Calculated properties

Calculations on LaCo2SiGe [I4mm] with WC yield a density of states within about 0.2 eV of the Fermi energy of 0.814 states/eV per atom.